C19H11Br2NO in P-1
functional: HSE06
calculated Eg (direct): 3.47 eV
calculated band gap with SOC: 3.46 eV

CsNa₂I₃ in Immm
functional: r2SCAN+rVV10
DOS effective mass md* of the conduction band: 0.33 m₀
NC (300 K): 4.8e+18 per cm³
splitting between the lowest and second-lowest conduction bands: 1.00 eV
hole mass: 1.5 m₀
mh* (DOS): 1.8 m₀
effective density of states for holes at T = 300 K: 6e+19 per cm³

TlPuVCl6 in P-31c
functional: r2SCAN+U+rVV10
nearest-neighbour bond length d(V–Cl): 2.50 Å
nearest-neighbour bond length d(Pu–Cl): 2.73 Å
nearest-neighbour bond length d(Tl–Cl): 3.14 Å

Sr₃Ni₇N₄ in Immm
functional: r²SCAN
magnetic moment: 0.00 μB/atom

VNi₅Zn₄ in P4/mmm
functional: r²SCAN
average net Bader charge per V atom: 0.90 e
average net Bader charge per Ni atom: -0.35 e
average net Bader charge per Zn atom: 0.22 e

Ca3In2 in C2/c
functional: r²SCAN
5s orbital population per In atom (occupied states): 1.5
band center ε_5s − EF of occupied In states: -5.24 eV
5p orbital population per In atom (occupied states): 3.2
band center ε_5p − EF of occupied In states: -1.31 eV

CrMn2SbN in P4/mmm, 121Sb Mössbauer spectrum
functional: r²SCAN
chemical isomer shift of antimony with respect to InSb: 1.08 mm/s
e²qQ for Sb: 0.87 mm/s
Sb-site Vzz: -1.98 ×10²¹ V/m²
η of the EFG at Sb: 0.00

Y₃Mg₃AgZn₂ in P6̄2m
functional: r²SCAN
interband ε2 at 0.5 eV: 70
interband ε2 at 0.75 eV: 34
interband ε2 at 1 eV: 27
interband ε2 at 1.25 eV: 24
interband ε2 at 1.5 eV: 24
interband ε2 at 2 eV: 18

SrLa₂Sn₉ in P4/mmm
functional: r²SCAN
hyperbolic bandwidth: 0.00 eV
mean imaginary part of the interband dielectric function from 800 to 2500 nm: 56

CsTlPbF₆ in P312
functional: r²SCAN
calculated Eg: 3.64 eV

Cs₂TlCl₅ in Pnma
functional: r2SCAN+rVV10
me*[010]: 0.54 m₀
electron effective mass along a: 0.86 m₀
effective mass of electrons along the crystallographic c axis: 4.9 m₀

SrSiF in R-3m
functional: r²SCAN
calculated Eg (direct): 1.39 eV

PdPtSbO₆ in C2/c
functional: r²SCAN
5p orbital population per Sb atom (occupied states): 1.0
centre of gravity of the occupied Sb 5p states with respect to the top of the valence band: -5.88 eV
2p orbital population per O atom (occupied states): 4.9
centre of gravity of the occupied O 2p states with respect to the top of the valence band: -3.97 eV

KTeOF₃ in P2₁
functional: HSE06
calculated Eg (direct): 6.01 eV
calculated band gap with SOC: 5.88 eV
calculated spin-orbit-corrected direct band-gap energy: 5.96 eV

Ca₂AlWO₆ in P2₁/c
functional: r2SCAN+U
44 component of the elastic stiffness tensor in Voigt notation: 89.6 GPa
55 component of the elastic stiffness tensor in Voigt notation: 98.4 GPa
66 component of the elastic stiffness tensor in Voigt notation: 101 GPa
15 component of the elastic stiffness tensor in Voigt notation: 7.2 GPa
25 component of the elastic stiffness tensor in Voigt notation: 7.3 GPa
35 component of the elastic stiffness tensor in Voigt notation: -19.1 GPa

CaLaFeVO₆ in Pc
functional: r2SCAN+U
3d orbital population per V atom (occupied states): 2.9
centre of gravity of the occupied V 3d states with respect to the top of the valence band: -3.78 eV
2p orbital population per O atom (occupied states): 5.0
centre of gravity of the occupied O 2p states with respect to the top of the valence band: -3.60 eV

Tl₃Y₂PuTe₆ in C2/m
functional: r2SCAN+rVV10
me*[010]: 10 m₀
electron effective mass along a: 12 m₀

Ag₂CrTi₂S₆ in C2/m
functional: r²SCAN
DOS effective mass md* of the conduction band: 2.7 m₀
NC (300 K): 1.1e+20 per cm³
gap to the next-higher conduction band in the same spin channel: 0.17 eV
hole mass: 2.2 m₀
mh* (DOS): 7.2 m₀
effective density of states for holes at T = 300 K: 4.8e+20 per cm³

ScMg₃Pt₁₂ in P4/mmm
functional: r²SCAN
Sc 3d projected DOS at the Fermi level (states/eV per Sc atom): 0.33
Pt 5d projected DOS at the Fermi level (states/eV per Pt atom): 0.87

C₈H₁₆N₄S₂ in P1̄
functional: r2SCAN+rVV10
3p orbital population per S atom (occupied states): 4.4
centre of gravity of the occupied S 3p states with respect to the top of the valence band: -1.85 eV

Y₄NiSe₃ in Cmmm
functional: r²SCAN
formation energy per atom: -1.61 eV/atom

Ba₃Mg₃Sn₈ in Immm
functional: r²SCAN
density of states at the Fermi level: 0.36 per eV per atom

RaBrF in P4/nmm
functional: HSE06
calculated Eg (direct): 6.13 eV
calculated band gap with SOC: 5.89 eV
calculated spin-orbit-corrected direct band-gap energy: 5.89 eV

TiWP in P6̄2m
functional: r²SCAN
mean imaginary part of the interband dielectric function from 800 to 2500 nm: 29